Calculated properties

[HSE06 hybrid DFT] tetragonal InRbTe2 (space group I-4m2, #119): calculated bandgap energy = 1.4 eV
[DFT (PBEsol)] RbTiCl4 (space group Cmcm): frontier d-band width W = 1.15 eV, dominant hopping parameter t for the frontier d bands = 0.147 eV, frontier d-level spread = 0.08 eV
[r2SCAN+U] orthorhombic SnMn2Cl6 (space group Pnnm, #58): formation energy from the elements = -1.4 eV atom⁻¹
[derived from r2SCAN and from AFQMC on cohesion (with the RPA's size correction)] Be2C (space group Fm-3m): AFQMC cohesive energy density = 0.771 eV/Å³
[r2SCAN meta-GGA] tetragonal CuRe4Hf5 (space group P4/nmm, #129): cell volume per atom = 17 Å^3/atom
[r2SCAN+rVV10] BaCu2O3 (space group Pmma): magnetic moment per atom = 0.0 Bohr magnetons per atom
[r2SCAN meta-GGA] orthorhombic ThBaO3 (space group Cmcm, #63): calculated bandgap energy = 3.6 eV
[r2SCAN+U+rVV10] triclinic CoSb2O3Br2 (space group P-1, #2): maximum local moment m_max = 2.55 μB, magnetization = 0.00 T, energy advantage of parallel spin alignment over the best alternative arrangement = -4 meV per magnetic atom
[HSE06 hybrid DFT] rhombohedral Bi2Ca3Br6 (space group R-3m, #166): calculated bandgap energy = 1.1 eV
[r2SCAN+rVV10] rhombohedral Sc2KPS2 (space group R-3m, #166): formation energy from the elements = -1.9 eV atom⁻¹
[r2SCAN+rVV10] antiperovskite Mg3AsN (space group Pm-3m): magnetic moment per atom = 0.0 Bohr magnetons per atom
[r2SCAN+D4] monoclinic C2N4S2 (space group C2/m, #12): formation energy from the elements = 0.4 eV atom⁻¹